Computed values

| Formula | System | Theory | Remark | Result |
|---|---|---|---|---|
| a-HfO2 with a surface OH coverage of 6.7 per nm² | reaction Hf(NEtMe)4 → HfC12H32N4(H)* (in which the surface's O-H bond parts, with what it took from the surface in brackets; Hf(NEtMe)4 = tetrakis(ethylmethylamido)hafnium) at a full inhibitor layer of bis(dimethylamino)dimethylsilane (bound by SiMe2(NMe2)2 + H* → SiC4H12N* + C2H7N; 1.7 per nm²), less one molecule per cell,, 1.19 nm² surface unit cell | r²SCAN+rVV10 | not checked against measurements; a product has no bond to the surface, and might desorb; one patch of a glass that a learned potential made | final-state energy with products adsorbed, relative to reactants at infinite separation -1.53 eV |
| Ru(0001) with 1 ML of H in fcc hollow sites | aniline adsorbed, 1.01 nm² supercell, gas pressure 10 Pa | transition-state theory on r²SCAN+rVV10 | not checked against measurements | common logarithm of the fraction of sites occupied by the intact molecule at equilibrium at 250 °C, disregarding reactions -5.4 |
| rutile TiO2 | (110) film at +3% biaxial strain, space group Ima2, the ideal rutile cell's axes a ≤ b | r²SCAN+rVV10 | not checked against measurements | a-axis lattice constant 4.620 Å; lattice constant b 4.620 Å; cell parameter along the c axis 3.039 Å; volume per f.u. 32.40 Å^3; maximum deviation of the cell angles from 90° 2.6 ° |
| Ir(111)-(2×2) with 0.25 ML of O in fcc sites | I atom (bonded to Si, and to Ir of the surface) of intact adsorbed SiH2I2, coverage = 0.98/nm2 | r²SCAN ΔSCF on r²SCAN+rVV10 geometries | its lab check passed, but had no case like this; at best metastable, as a reacted form is lower | Fermi-referenced I 3d5/2 XPS binding energy calibrated to a single measured peak 619.37 eV |